First-principles data

| compound | symmetry | system | method | Ta-C distance (in the most stable configuration found) [Å] |
|---|---|---|---|---|
| Mo | Im-3m | Ta_Mo-C_i pair, periodic simulation cell of 108 sites | DFT (r2SCAN) | 2.22 |